Computed values

MoTiSi₃C₅ (P3m1, no. 156) ((0001) plane strained biaxially by +2%, remaining dimensions unchanged) was studied in DFT (PBEsol), where its density of states within about 0.2 eV of the Fermi energy equals 0.341 states/eV per atom, its energy relative to the unstrained structure equals 13.56 meV per atom and its mean biaxial stress (tension positive) equals 9.219 GPa.

Within HSE06 hybrid DFT, Sn₂Si₃C₄Ge (P3m1, no. 156) is found to have a B0 of 143 GPa.

Mg₄Rb₂KCsP₄ (I4mm, no. 107) (biaxial ε∥ = +1%, (100) plane) was studied in r2SCAN meta-GGA, where its cell volume per atom equals 28 A^3/atom.

Within HISS, orthorhombic perovskite GaLaO₃ (biaxial ε∥ = -1.5%, (001) plane) is found to have a calculated energy band gap of 6.2 eV. When unstrained GaLaO3 (orthorhombic perovskite, Pnma) is measured, the band gap is 4.4 eV.

Within r2SCAN meta-GGA, MoWZrTa (P4mm, no. 99) is found to have a density of states within about 0.2 eV of the Fermi energy of 1.169 states/eV per atom, a Fermi-surface average of vF of 4.820 10⁵ m/s, a ħω_p (directional average) of 7.363 eV, a ħω_p,ab of 7.504 eV, a c-axis Drude plasma frequency of 7.074 eV and a product of resistivity and electron mean free path, averaged over directions of 5.457 10⁻¹⁶ Ω m².

Within mBEEF, ScTiMn4 (F-43m) (remark: doubtful) is found to have a calculated energy band gap of 0.0 eV.

Within r2SCAN meta-GGA, LiLuSeTe (P3m1) is found to have a Tr(κL)/3 at 300 K of 5.952 W m⁻¹ K⁻¹, a κL perpendicular to c at 300 K of 7.562 W m⁻¹ K⁻¹, a lattice thermal conductivity κL along c at 300 K of 2.732 W m⁻¹ K⁻¹ and an average κL at 300 K (isotopically pure) of 6.019 W m⁻¹ K⁻¹.

W3MoAl2C2 (P3m1) was studied in PET-OMAD-S (machine-learned potential), where its formation energy from the elements equals -0.1 eV per atom.

Within r2SCAN meta-GGA, HfMg₂O₄ (Fd-3m, no. 227) (remark: without LO-TO splitting) is found to have a highest Γ-point phonon frequency of 796 cm⁻¹.

Au₂Ca₂AsP (P3m1, no. 156) was studied in DFT-LDA, where its calculated energy band gap equals 0.0 eV.

Mo₂TiTa₃ (P4/mmm, no. 123) was studied in MACE-MPA-0 (machine-learned potential), where its softest optical mode frequency at q = 0 (negative if unstable) equals 67.61 cm⁻¹.

Na2LuScSeS3 (Pm) was studied in MACE-MPA-0 (machine-learned potential), where its formation energy from the elements equals -1.8 eV per atom.

Within r2SCAN meta-GGA, MoYLa₂O₆ (P1, no. 1) (remark: not the ground state) is found to have a formation energy from the elements of -3.2 eV per atom.

Al₅InAs₃P₃ (P3m1, no. 156) was studied in HISS, where its cell volume per atom equals 22 A^3/atom.

Within MACE-MPA-0 (machine-learned potential), SnInNi (I4/mmm, no. 139) is found to have a Voigt–Reuss–Hill shear modulus of 22.78 GPa, a Young's modulus (Voigt–Reuss–Hill average) of 61.59 GPa, a second-order elastic constant C11 of 107.2 GPa, a second-order elastic constant C12 of 46.96 GPa, a second-order elastic constant C13 of 42.45 GPa and a second-order elastic constant C33 of 152.2 GPa.

SbScO₃ (R3m, no. 160) was studied in MACE-MPA-0 (machine-learned potential), where its cell volume per atom equals 15 A^3/atom.